Calculated properties

When the reaction O-H* + Ru(EtCp)2 → O-Ru(EtCp)* + EtCpH (Ru(EtCp)2 = bis(ethylcyclopentadienyl)ruthenium) at a full inhibitor layer of hexamethyldisilazane (bound by SiMe3(NHSiMe3) + H* → SiC3H9* + SiC3H11N; 2.8 per nm²) on amorphous SiO2 with 4.1×10¹⁴ OH/cm² (1.45 nm² cell) is calculated with HSE06-D3(BJ)//r²SCAN+rVV10 (remark: not checked against measurements; from a constrained structure, not a true saddle; one patch of a glass that a learned potential made; the slab has a lower form), the transition-state level, with the zero of energy at the separated reactants is 5.22 eV and the transition-state energy relative to the adsorbed state is 5.83 eV.

When the reaction [C2H5S]* + Ru(EtCp)2 → EtCp* + [C2H5S]Ru(EtCp) (Ru(EtCp)2 = bis(ethylcyclopentadienyl)ruthenium) at a full inhibitor layer of diethyl sulfide (bound by Et2S → C2H5S* + C2H5*; 2.5 per nm²) on bare Ru(0001) (1.57 nm² cell) is calculated with rev-vdW-DF2//r²SCAN+rVV10 (remark: not checked against measurements; from a constrained structure, not a true saddle), the transition-state level, with the zero of energy at the separated reactants is 1.77 eV and the transition-state energy relative to the adsorbed state is 2.48 eV.

We ran r²SCAN+rVV10 on the reaction N-H* + MoO2Cl2 → N-MoO2Cl* + HCl at a full inhibitor layer of acetic acid (bound by AcOH + NH2* → C2H3O2* + NH3; 4.3 per nm²) on a-Si3N4 with 4.3 NH2/nm² and 4.3 NH/nm² (1.16 nm² cell) (remark: not checked against measurements; its edge-sharing tetrahedra may be unusually reactive; one patch of a glass that a learned potential made; the slab has a lower form) and found that its transition-state level, with the zero of energy at the separated reactants is 0.46 eV, its transition-state energy relative to the adsorbed state is 1.47 eV, its reaction energy from the separated reactants to the adsorbed products is -0.25 eV and its ΔE_r for non-interacting reactants going to non-interacting products is 0.12 eV.